First-principles data

H-passivated Si(111) (one H per top Si) after 5.2 per nm² of H-to-F exchange, one impact of a neutral 50 eV Ar atom, incident along the normal, on a line that passes 1.28 Å from F 1.6 Å above the top and 1.25 Å from Si 0.1 Å below the top, slab at 0 K, at the moment of the greatest force on the projectile by r²SCAN+rVV10 on r²SCAN geometries (remark: not checked against measurements; one trajectory, not a mean) => potential energy relative to the slab at rest and the projectile at infinity 24.55 eV